DFT results

monoclinic ZrO2 (P21/c), Au on Zr's site, charge -2, spin 1/2, about C1 symmetry, nucleus: Zr with 7 O at 2.00 to 2.28 Å, 3.67 Å from the atom with the most spin
functional: r²SCAN on HSE06 geometries
remark: not checked against measurements; the sign means little, as η is near 1
quadrupole coupling eQVzz/h of ⁹¹Zr: -23.7 MHz

HfZrO4 (Pc), W on Hf's site, polar orthorhombic phase, Hf and Zr in alternate (001) planes, charge -2, spin 1, about C1 symmetry, nucleus: Zr with 7 O at 2.04 to 2.27 Å, 3.42 Å from the atom with the most spin
functional: r²SCAN on HSE06 geometries
remark: not checked against measurements; this charge is never the stable one
quadrupole coupling eQVzz/h of ⁹¹Zr: 18.5 MHz